Zr2Si/diamond(110) interface by r2SCAN with HSE06 band edges (remark: this method failed its lab check) -> electron barrier 4.32 eV, hole barrier 0.97 eV
(100)-oriented PtGe2 contact on (001)-oriented germanium, with antimony substituted for germanium at the interface, 1.55×10¹⁴ per cm² by r²SCAN (remark: the contact is strongly strained; a lone dopant may differ; an idealized interface; this method failed its lab check) -> energy relative to the main interface site (in place of Ge, in the interior of Ge) 1.34 eV, energy relative to the main interface site (in place of Ge, in the seventh atomic layer of Ge) 1.05 eV, energy relative to the main interface site (in place of Ge, in the third atomic layer of Ge) 0.55 eV, energy relative to the main interface site (in place of Ge, in the first atomic layer of Ge) 0.00 eV, energy relative to the main interface site (in place of Ge, in the first atomic layer of PtGe2) 0.18 eV, energy relative to the main interface site (in place of Ge, in the interior of PtGe2) 0.76 eV
monolayer Bi2Se3 on NiAl(110) by r2SCAN+rVV10 with HSE06 band edges (remark: the sheet didn't stay whole; this method failed a lab check: a barrier's change between two contacts, against spectra) -> hole barrier 1.712 eV
Bi2GeO5(110) [Cmc21]/LaAsTe(100) [Pnma] interface by r2SCAN+rVV10 with HSE06 band edges -> valence offset (film less substrate) -2.86 eV
Rh2P(110) [Fm-3m] contact to Ag2SiO3(001) [P212121] by r2SCAN+rVV10 with HSE06 band edges (remark: this method failed a lab check: a barrier's change between two metals on one substrate) -> electron barrier 1.17 eV, hole barrier 0.85 eV
interstitial F at the SiO2/Si0.75Ge0.25(001) interface, 1.66×10¹⁴ per cm² by HSE06 (remark: another sort of site lies lower; energies inside the insulator are largely the cost of charging the slab; a lone dopant may differ; an idealized interface; this method failed its lab check) -> energy relative to the main interface site (as an interstitial, in the interior of Si0.75Ge0.25) 1.45 eV, energy relative to the main interface site (in place of O, in the interface) -0.40 eV, energy relative to the main interface site (as an interstitial, in the interface) 0.00 eV
AgRu deposited on a-ZrO2 by r²SCAN (remark: a learned potential made the glass) -> work function of the parted electrode 4.095 eV, unrelaxed work of separation 0.552 J/m²
P21/c ZrO2(11-1) on P2/c GdTaO4(11-1) by r2SCAN+rVV10 with HSE06 band edges (remark: 4f levels left out) -> valence offset (film less substrate) 0.41 eV, conduction offset (film less substrate) 0.01 eV